First-principles data

We ran SevenNet-0+D3(BJ) (machine-learned potential) on Cd2Hg2SeTeS2 (Cm) and found that its energy relative to the composition-weighted average of Cd2Hg2SeTe3 and Cd2Hg2SeS3 in their P3m1 forms is -0.013 meV atom⁻¹.